Simulation summary

1. α-cristobalite SiO2(101) with 4.9 single silanols per nm², reaction O-InMe2* + OH → O-InMe(OH)* + Me (ligand's substitution by a radical; following O-H* + InMe3 → O-InMe2* + CH4; the grafted In is bonded to one O and one OH of the surface), 1.63 nm² cell: rev-vdW-DF2//r2SCAN+rVV10 (remark: not checked against measurements; no saddle was found; the barrier from the intact adsorbed state is unknown) overall energy barrier including desorption (largest rise from any state to a subsequent one) 0.30 eV